Simulation summary

Formula & Space group & System & Method & Remark & Step dipole moment per repeat unit (positive when it reduces the work function) [D] \\
\hline
Mo1 Si2 & - & surface step with line direction [1-10] on the (110) plane, C11b structure, unreconstructed, one layer high, from the vicinal (1 1 -1) surface with terraces 7.8 Å wide, lowest-energy edge termination in PBEsol at midway chemical potentials, whose least coordinated atom is Si with 5 neighbours, with 1 more Si atom per period than the crystal and its terraces would have & LDA on rescaled PBEsol geometries & such dipoles came out smaller than the few measured ones & -0.111 \\
cubic Al1 Ni1 & No. 221 & surface step with line direction [1-10] on the (110) plane, unreconstructed, one layer high, from the vicinal (4 4 -1) surface with terraces 11.4 Å wide, second lowest-energy edge termination in PBEsol at midway chemical potentials, whose least coordinated atom is Ni with 7 neighbours, with 0.5 fewer Al atoms per period than the crystal and its terraces would have & RPBE on rescaled PBEsol geometries & such dipoles came out smaller than the few measured ones & 0.118 \\
RuAl & Pm-3m & step along [001] on the (110) surface, unreconstructed, one layer high, from the vicinal (430) surface with terraces 14.7 Å wide, second lowest-energy edge termination in PBEsol at midway chemical potentials, whose least coordinated atom is Ru with 8 neighbours, with 0.5 fewer Al atoms per period than the crystal and its terraces would have & LDA on rescaled PBEsol geometries & such dipoles came out smaller than the few measured ones & 0.121 \\
hexagonal Ru & No. 194 & step running along [1-210] that results from misorientation towards (10-10) on the (10-11) surface, unreconstructed, terrace ending in a close pair of planes, one layer high, from the vicinal (40-43) surface with terraces 18.2 Å wide, lowest-energy edge termination in PBEsol, whose least coordinated atom is Ru with 8 neighbours & r²SCAN+rVV10 on rescaled PBEsol geometries & such dipoles came out smaller than the few measured ones & 0.067 \\
cubic Rh & No. 225 & close-packed A-step edge (square microfacet) on the (111) face, unreconstructed, one layer high, from the vicinal (223) surface with terraces 10.8 Å wide & RPBE on rescaled PBEsol geometries & such dipoles came out smaller than the few measured ones & 0.143 \\
Al & Fm-3m & B step (close-packed, with a triangular microfacet) on the (111) surface, unreconstructed, one layer high, from the vicinal (221) surface with terraces 8.2 Å wide & RPBE on rescaled PBEsol geometries & rough, as it depends on the slab's thickness; such dipoles came out smaller than the few measured ones & -0.011 \\
Co1 Si2 & - & B step edge (close-packed, triangular microfacet) on the (111) face, fluorite structure, unreconstructed, terrace ending in a whole Si-Co-Si layer, one layer high, from the vicinal (331) surface with terraces 7.6 Å wide, second lowest-energy edge termination in PBEsol at midway chemical potentials, whose least coordinated atom is Si with 4 neighbours, with 1 more Si atom per period than the crystal and its terraces would have & LDA on rescaled PBEsol geometries & rough, as it depends on the slab's thickness; such dipoles came out smaller than the few measured ones & -0.105 \\
hexagonal Co & No. 194 & densely packed steps that alternate between A and B on the (0001) facet, unreconstructed, one layer high, from the vicinal (01-18) surface with terraces 8.5 Å wide, mean of two alternating steps & r²SCAN+rVV10 on rescaled PBEsol geometries & such dipoles came out smaller than the few measured ones & 0.210 \\